First-principles data

| formula | case | method | result |
|---|---|---|---|
| Zr(NMe2)4 adsorbed on bare CoSi2(111), ending in a Si-Co-Si trilayer | non-dissociative adsorption, θ = 0.91 nm⁻² | r²SCAN+rVV10 | shortest bond from adsorbate Zr to surface Co 3.20 Å; shortest bond from adsorbate N to surface Si 1.86 Å; largest change in Zr-N bond length on adsorption 0.273 Å; largest change in C-N bond length on adsorption 0.033 Å; largest change in C-H bond length on adsorption -0.013 Å |
| ZrCl4 adsorbed on bare Co(0001) | coverage 1.19 per nm², intact | vdW-DF2 | shortest bond from adsorbate Zr to surface Co 2.39 Å |